AgCuAl (R3m) by DFT-PBE → mean atomic volume 15.2 Å^3/atom